Calculated properties

When FeB [Cmcm] (-1.2% biaxial strain in the (001) plane) is calculated with DFT (r2SCAN), the total magnetic moment per atom is 0.9 Bohr magnetons per atom. Experiment gives unstrained FeB (Pnma) a saturation moment per atom of 0.56 μB (extrapolated to 0 K).
We ran DFT (r2SCAN) on TaCo [Pm-3m] (remark: not the ground state) and found that its total magnetic moment per atom is 0.9 Bohr magnetons per atom.
When ZnCd3C4N8 [R-3m] is calculated with DFT (PBEsol), the low-frequency dielectric constant is 14.
We ran DFT (r2SCAN) on InAl3N2P2 [P3m1] (cell parameters taken from GaAl3N2P2) and found that its lowest ω_opt(Γ) (< 0 if imaginary) is 68.13 1/cm.
We ran N12 on MgZn4Se3Te2 [R3m] and found that its computed smallest direct gap is 0.695 eV.
When SnGeSe4 [Cmmm] is calculated with hybrid DFT (HSE06), the lowest ω_opt(Γ) (< 0 if imaginary) is -116.2 1/cm.
When CdZn2Te3 [P3m1] is calculated with Stillinger-Weber (force field), the cell volume per atom is 30 Å^3/atom.
When Fr5CuO2Te [P4/mmm] (ε_biax = -3% in the (110) plane, all other strains zero) is calculated with HISS, the lowest ω_opt(Γ) (< 0 if imaginary) is 27.56 1/cm.